Computed values

Calculations on orthorhombic AsO₃Sb (Pca2₁) with r2SCAN, on the structure from r2SCAN+rVV10 yield an electronic contribution to the dielectric constant (r2SCAN) of 4.28. With r2SCAN, on the structure from r2SCAN+rVV10, we obtain for tetragonal Be₂F₆KLi (P4₂/n) an electronic contribution to the dielectric constant (r2SCAN) of 1.70. With r2SCAN, on the structure from HSE06, we obtain for monoclinic O₄SeTi (P2₁/c) an electronic contribution to the dielectric constant (r2SCAN) of 4.19. With r2SCAN, on the structure from r2SCAN, we obtain for rhombohedral As₂K₂O₆Ti (R3̄m) an electronic contribution to the dielectric constant (r2SCAN) of 4.02.